Simulation summary

Cu<sub>2</sub>SiO<sub>3</sub>(SeO<sub>3</sub>) in P-1, no. 2 | HSE06+D3 | cell volume per atom: 13.0 Å³/atom